Simulation summary

Q: What does DD-PBE0 on HSE06 geometries give for C on O's site next to Sc on Hf's site in monoclinic HfO2 [P21/c] (charge +2, spin 1/2, on the O site with 3 Hf at a mean 2.08 Å, about C1 symmetry, nucleus: O with 4 Hf at 2.11 to 2.29 Å, 2.54 Å from the atom with the most spin)?
A: The ¹⁷O Fermi contact term is -10.7 MHz, the electron–nuclear dipolar coupling constant T for ¹⁷O (A∥ = A$_{iso}$ + 2T) is -2.89 MHz, the oxygen-17 quadrupole coupling constant (QCC) is -1.04 MHz and the net spin within the atom's Voronoi cell is 0.022 electrons.